Computed values

cubic MgFeIr2 (Fm-3m, no. 225) by rVV10 => elastic constant C12 148.4 GPa, elastic constant C44 118.4 GPa, maximum atom-resolved spin moment 3.151 μ_B, magnetocrystalline anisotropy energy (MAE, easy axis positive) 0.000 meV atom⁻¹, K_MCA (> 0 for an easy axis) 0.000 MJ/m³, M_orb for the most magnetic atomic species 0.132 μ_B
trigonal HgZn5S5Se (P3m1, no. 156), S-site P (site 5 of 5), substitution level 1/20 by r2SCAN+D3(BJ) => substitutional energy 2.6 eV
CaAuAs (P63mc), (11-20) surface, 11.0 Å film by PBEsol => electron affinity 3.5 eV
tetragonal Ti3Co2Cu (110) (P4/mmm, no. 123), d_slab = 8.3 Å by PBEsol => DOS near EF (about ±0.2 eV) 1.053 states/eV per atom, electron spin polarization in an energy window around EF 12.62 %, maximum atom-resolved spin moment 0.328 μ_B